Computed values

We ran r²SCAN ΔSCF on r²SCAN+rVV10 geometries on an I atom (in I3Ti; bonded to Ti, and to 2 Hf of the surface) of reacted TiI4 (split into I3Ti (on Hf and O) and I (on Hf)) on bare monoclinic HfO2(-111) (coverage 0.76 per nm²) (remark: its lab check passed, but had no case like this; other products may be lower) and found that its I 3d5/2 core ionization energy (relative to the vacuum level of the surface with no adsorbate, calibrated using one experimental peak) is 624.77 eV.